At the DFT-PBEsol level, ZrFeNi6 [P4/mmm] shows a density of states within about 0.2 eV of the Fermi level of 0.530 states/eV per atom, a spin polarisation near the Fermi level of -30.75 %, a shear modulus (Hill average) of 90.19 GPa, a Young's modulus (Hill average) of 235.8 GPa, an elastic constant C11 of 330.1 GPa and an elastic constant C12 of 112.5 GPa. At the GAM level, CuZrSiP [P4/nmm, No. 129] shows a calculated band gap of 0.0 eV. At the PBE0-1/3 level, ordered CdS<sub>0.25</sub>Se<sub>0.5</sub>Te<sub>0.25</sub> [P-4m2, No. 115] (under uniaxial strain of -1% in the [001] direction) shows a calculated smallest direct gap of 2.622 eV. According to DFT-PBEsol, HfGd<sub>3</sub>O [P-4m2, No. 115] has a net moment of 0.0 μB per atom. According to DFT (LDA), BiSnAu [I4mm, No. 107] (remark: without LO-TO splitting) has a top optical phonon of 116 cm⁻¹. At the r2SCAN+D3(BJ) level, Hf4Ta4TeSe3 [I4mm] shows a bulk modulus of 68 GPa. At the DFT-r2SCAN level, Co<sub>2</sub>TaY<sub>2</sub> [Immm, No. 71] (biaxially strained by +3% in the (001) plane) shows a density of states within about 0.2 eV of the Fermi level of 0.868 states/eV per atom and an energy relative to the unstrained cell of 19.47 meV/atom. At the DFT-HSE06 level, CuNi<sub>2</sub>Pd<sub>4</sub>Co [P4mm, No. 99] (biaxially strained by +2% in the (001) plane) (remark: doubtful: it relaxed to a cell whose proportions differ from the given one's by over 8%) shows a volume of 14 Å³ per atom. According to DFT (LDA), C<sub>6</sub>H<sub>8</sub>Tl<sub>2</sub>O<sub>4</sub> [P-1, No. 2] (remark: doubtful: it includes the strain energy of another functional's geometry) has an energy of formation of -0.4 eV per atom. At the rSCAN level, HfCa<sub>2</sub>O<sub>4</sub> [I4/mmm, No. 139] shows a hole mass (harmonic mean over directions) of 1.403 m_e. At the DFT-PBEsol level, CrVO<sub>2</sub> [R-3m, No. 166] (remark: not the ground state) shows a volume of 10 Å³ per atom. According to DFT-PBEsol, K<sub>2</sub>BaGeSSe<sub>3</sub> [P1, No. 1] (lattice fixed to that of BaAg<sub>2</sub>GeSSe<sub>3</sub>) has a hole mass (harmonic mean over directions) of 0.942 m_e. According to CAM-B3LYP, C<sub>3</sub>H<sub>3</sub>N<sub>7</sub>O<sub>3</sub> [P-1, No. 2] (biaxially strained by -0.8% in the (100) plane) has a calculated band gap of 7.5 eV. According to DFT (LDA), AlLiRb<sub>2</sub>H<sub>6</sub> [Fm-3m, No. 225] has a hole mass (harmonic mean over directions) of 0.548 m_e and a median energy of the optical transitions of 6.303 eV. At the DD-r2SCANH level, C6H2Cl2O4 [P21/c] (+2% biaxial strain in the (001) plane, other dimensions held) shows a calculated smallest direct gap of 3.579 eV. According to DFT-r2SCAN, wurtzite manganese selenide (remark: not the ground state; doubtful) has a mean electron mass of 0.11 electron masses.